compound  space group  method  remark  formation enthalpy [eV per atom]
ScInAl2O6  P-3m1, no. 164  PBEsol  -  -2.9
Co2Cr3NiO8  R-3m, no. 166  PBE+U  -  -1.9
Na2Ba6BiSbO12  R-3  LDA  -  -2.5
ordered Mg0.25Zn0.75S  Amm2, no. 38  SCAN  doubtful: it includes the strain energy of another functional's geometry  -1.1
In2PCl  P-6m2  rev-vdW-DF2  -  -0.3
Pb3CdTe4  I4/mmm, no. 139  MACE-MPA-0 (machine-learned potential)  -  -0.4
PtTa4C4Sn  P3m1, no. 156  PBEsol  -  0.1
AuGaO3  C2/c, no. 15  PBE  -  -0.8
VWN2  P-6m2, no. 187  PBEsol  -  -0.9
BeTiCTe  R3m, no. 160  PBEsol  doubtful: it includes the strain energy of another functional's geometry  0.3
TaZr2TiSi8  Amm2, no. 38  LAK  doubtful: it includes the strain energy of another functional's geometry  -0.4
HfSi3O8  P-4, no. 81  optB86b-vdW  doubtful: it includes the strain energy of another functional's geometry  -3.0
ordered Hf0.5Zr0.5N  C2/m, no. 12  MACE-MPA-0 (machine-learned potential)  -  -1.8
ScIn2GaO6  R3  PBE  doubtful: it includes the strain energy of another functional's geometry  -2.0
Ca2BiTaO6  I4/m  LDA  doubtful: it includes the strain energy of another functional's geometry  -2.8
Li5Mg7Fe4  R3m, no. 160  PBE  -  0.2